Calculations on AgGa2Al5 (space group C2/m) with r2SCAN+SOC yield a DOS near E_F (about ±0.4 eV) of 0.321 states/eV per atom.